Crystal; Case; Functional; Remark; Result
Pt on one Si site 0.3 Å below the Si-terminated C49-TiSi2(021) surface; a < c < b setting; RPBE on rescaled rev-vdW-DF2 geometries; "the same calculation in rev-vdW-DF2 missed its lab check on pure metals; the real surface would probably be partly covered by its own adatoms"; "substitution energy of Pt for Si relative to bulk Pt and bulk Si -0.63 eV; segregation energy ΔE_seg referenced to a like site 5.1 Å beneath the surface (negative values favour this site) -0.31 eV"
I in place of one Ti atom 3.1 Å below the Si/Ti-terminated TiSi(210) surface; axes b < c < a, I relaxes off the site; r²SCAN+rVV10 on rescaled rev-vdW-DF2 geometries; "the same calculation in rev-vdW-DF2 missed its lab check on pure metals; metastable, as a structure with a displaced host atom lies lower"; "formation energy of substitutional I on the Ti site relative to HI(g) − 1/2 H2(g) and Ti(s) 5.76 eV; segregation energy ΔE_seg referenced to a like site 5.1 Å beneath the surface (negative values favour this site) -1.14 eV"
one substitutional zirconium atom on the molybdenum sublattice 2.3 Å beneath the Mo/Si-terminated (110) facet of tetragonal-phase MoSi2; -; RPBE on rescaled rev-vdW-DF2 geometries; the same calculation in rev-vdW-DF2 missed its lab check on pure metals; "substitution energy of Zr for Mo relative to bulk Zr and bulk Mo 0.89 eV; segregation energy ΔE_seg referenced to a like site 4.6 Å beneath the surface (negative values favour this site) -0.14 eV"